Calculated properties

1. Cs2PdO2 (Cmc21): GGA-PBEsol average volume per atom 20.0 Å^3/atom
2. SnSi4Ge2C (Pm), +2% biaxial strain in the (001) plane: PET-OMAD-S (machine-learned potential) average volume per atom 19.8 Å^3/atom
3. LaNiSiN (P4/nmm): r²SCAN average volume per atom 15.2 Å^3/atom
4. Zr3IrAu2Zn3 (P-62m): GGA-PBEsol average volume per atom 17.1 Å^3/atom